Computed values

| formula | functional | remark | result |
|---|---|---|---|
| orthorhombic Hf$_{3}$AlN(021)/orthorhombic CrB(010) interface | r2SCAN+rVV10 | - | ideal work of separation 5.36 J m⁻²; minimum atom–atom distance between film and substrate 2.38 angstrom; contact potential difference (CPD) -0.00576 eV |
| bcc Nb(110)/hexagonal GaS(0001) interface | r2SCAN+rVV10 | this method failed a lab check: work of separation | ideal work of separation 1.77 J m⁻² |
| Ni(001)/bixbyite-type Y$_{2}$O$_{3}$(110) | r2SCAN+rVV10 | this method failed a lab check: a work of adhesion's change between two substrates | ideal work of separation 1.66 J m⁻²; work of adhesion (limited to the metal's work of cohesion) 1.66 J m⁻²; wetting angle θ 115 ° |
| α-Ta(110)/hcp Er(0001) interface, coincidence cell 3 | r2SCAN+rVV10 | - | ideal work of separation 3.38 J m⁻²; minimum atom–atom distance between film and substrate 2.92 angstrom; contact potential difference (CPD) 1.66 eV |
| bcc V(110)/fluorite-type NiSi$_{2}$(111) interface | r2SCAN+rVV10 | - | ideal work of separation 3.89 J m⁻²; minimum atom–atom distance between film and substrate 2.36 angstrom; contact potential difference (CPD) 0.321 eV |
| tetragonal BaSrTi$_{2}$O$_{6}$(110) [perovskite (100)]/orthorhombic Bi$_{2}$TeO$_{6}$(010) interface | r2SCAN+rVV10 | - | ideal work of separation 1.65 J m⁻²; minimum atom–atom distance between film and substrate 1.97 angstrom; interface dipole -0.579 eV |
| cubic RbAu(110)/tetragonal GeO$_{2}$(110) interface | r2SCAN+rVV10 | - | ideal work of separation 0.638 J m⁻²; minimum atom–atom distance between film and substrate 2.69 angstrom; interface dipole -2.82 eV |
| P63/mmc ZrNi3(10-11) on R-3m Th3N4(0001) | r2SCAN+rVV10 | this method failed a lab check: work of separation | ideal work of separation 2.48 J m⁻² |
| P63/mmc NiSb(10-11) on F-43m ErNiSb(110) | r2SCAN+rVV10 | this method failed a lab check: work of separation | ideal work of separation 2.07 J m⁻² |
| orthorhombic Na$_{2}$PtO$_{2}$(001)/cubic Si(100) interface, coincidence cell 3 | r2SCAN+rVV10 | - | ideal work of separation 1.39 J m⁻²; minimum atom–atom distance between film and substrate 1.64 angstrom; interface dipole -2.66 eV |
| L12 HfIr$_{3}$(111)/fcc Au(111) interface | r2SCAN+rVV10 | - | ideal work of separation 3.62 J m⁻²; minimum atom–atom distance between film and substrate 2.82 angstrom; contact potential difference (CPD) -0.409 eV |
| orthorhombic Hf$_{3}$AlN(001)/tetragonal CuGaTe$_{2}$(103) interface | r2SCAN+rVV10 | this method failed a lab check: work of separation | ideal work of separation 2.06 J m⁻² |